Within LDA, Hf3Se4Te2 (space group #12) is found to have an electronic density of states near the Fermi level (within about 0.2 eV) of 0.129 states/eV per atom.